Calculated properties

Q: What does ωB97M-V//ωB97X-D3(BJ) give for gaseous Ni(C2H5)Cl?
A: The triplet energy relative to the singlet state is 4.6 kJ/mol.